With LDA, we obtain for CrB-type scandium monosilicide (-1% axial strain in the [010] direction) a DOS near E_F (about ±0.2 eV) of 0.509 states/eV per atom, a mean magnitude of the group velocity on the Fermi surface of 4.334 10⁵ m/s, a strain energy per atom of 1.391 meV atom⁻¹ and a uniaxial stress σ (positive in tension) of -2.657 GPa.
With LDA, we obtain for SrCuAg (P-6m2) a DOS near E_F (about ±0.2 eV) of 0.392 states/eV per atom.
Calculations on orthorhombic V3Cu (Cmmm, No. 65) (10 GPa) with HSEsol yield a DOS near E_F (about ±0.2 eV) of 0.595 states/eV per atom and a mean magnitude of the group velocity on the Fermi surface of 4.642 10⁵ m/s.
With LDA, we obtain for trigonal Y3AsTe2 (P-3m1, No. 164) a DOS near E_F (about ±0.2 eV) of 0.447 states/eV per atom.
Calculations on L12 Ni3Sn with HSE yield a DOS near E_F (about ±0.2 eV) of 0.430 states/eV per atom and a mean magnitude of the group velocity on the Fermi surface of 2.236 10⁵ m/s.
Calculations on tetragonal HfRu2B2 (I4/mmm, No. 139) (8 GPa) with LDA yield a DOS near E_F (about ±0.2 eV) of 0.572 states/eV per atom.
With LDA, we obtain for Ta5VC3 (P3m1) a DOS near E_F (about ±0.2 eV) of 0.289 states/eV per atom.
With MS1, we obtain for SrPd2SiP (I4mm) a DOS near E_F (about ±0.2 eV) of 0.430 states/eV per atom.
With LDA, we obtain for orthorhombic HfTiZr6 (Cmmm, No. 65) (same cell size and shape as HfTiNb6) a DOS near E_F (about ±0.2 eV) of 1.209 states/eV per atom.
With HSE, we obtain for tetragonal V2In (I4/mmm, No. 139) ((001) plane strained biaxially by -3%) a DOS near E_F (about ±0.2 eV) of 0.407 states/eV per atom, a mean magnitude of the group velocity on the Fermi surface of 5.775 10⁵ m/s, a strain energy per atom of 29.09 meV atom⁻¹ and a mean in-plane stress σ_∥ (positive = tensile) of -10.23 GPa.
With SCAN+rVV10, we obtain for tetragonal Zr4WCr (P4/mmm, No. 123) (same cell size and shape as Ta4WCr) a DOS near E_F (about ±0.2 eV) of 1.136 states/eV per atom, a spin polarisation near the Fermi level of -13.06 % and a largest on-site spin moment of 1.434 μ_B.
Calculations on tetragonal Ti4GeSi (I422, No. 97) with r²SCAN yield a DOS near E_F (about ±0.2 eV) of 0.452 states/eV per atom, an intraband plasma frequency ω_p (isotropic average) of 3.184 eV, an unscreened plasma energy in the basal plane of 2.626 eV, a c-axis unscreened plasma energy of 4.076 eV, a (ρλ)_avg over directions of 18.87 10⁻¹⁶ Ω m² and a resistivity–mean free path product in the basal plane of 26.26 10⁻¹⁶ Ω m².